Computed values

At the PBE level, MnFeNi2 (P4/mmm, no. 123) (remark: doubtful) shows a density of states within about 0.4 eV of the Fermi level of 0.902 states/eV per atom and a spin polarisation near the Fermi level of -33.17 %.

According to optB88-vdW, WMo3STe7 (Pm, no. 6) has a density of states within about 0.4 eV of the Fermi level of 0.338 states/eV per atom.

According to PBE+D3(BJ), Nb2MoReS8 (Pmm2, no. 25) (remark: doubtful) has a density of states within about 0.4 eV of the Fermi level of 0.245 states/eV per atom.

According to revPBE, Ga(Sb) in rock salt SnSb (1 in 16) has a density of states within about 0.4 eV of the Fermi level of 0.459 states/eV per atom.

At the LDA (VWN) level, CsCl-type RuSi (Pm-3m, no. 221) shows a density of states within about 0.4 eV of the Fermi level of 0.159 states/eV per atom.

According to PBEsol, SnSiGe8C2 (Cm, no. 8) has a density of states within about 0.4 eV of the Fermi level of 0.101 states/eV per atom.

According to r2SCAN, In3GaN3As (Pm, no. 6) has a density of states within about 0.4 eV of the Fermi level of 0.090 states/eV per atom.

At the PBEsol level, a neutral Sr vacancy in SrCa (P4/mmm) (32-atom cell) shows a density of states within about 0.4 eV of the Fermi level of 1.268 states/eV per atom.

According to PBEsol, SrPd2AsP (Fmm2, no. 42) has a density of states within about 0.4 eV of the Fermi level of 0.423 states/eV per atom.

At the r2SCAN level, Ga (R-3m, no. 166) shows a density of states within about 0.4 eV of the Fermi level of 0.228 states/eV per atom.

According to PBE, Fe (Fm-3m, no. 225) (remark: doubtful) has a density of states within about 0.4 eV of the Fermi level of 1.631 states/eV per atom.

At the r2SCAN level, ordered Hf0.6Zr0.4N (C2/m, no. 12) shows a density of states within about 0.4 eV of the Fermi level of 0.305 states/eV per atom.